Calculated properties

Calculations on tetragonal BaSrCu4B4O12 (space group #97) with SCAN (remark: not the ground state; doubtful: it includes the strain energy of another functional's geometry) yield an energy of mixing ΔE_mix (reference states: SrCu2B2O6 and BaCu2B2O6, both in space group I4/mcm) of 1.587 meV per atom.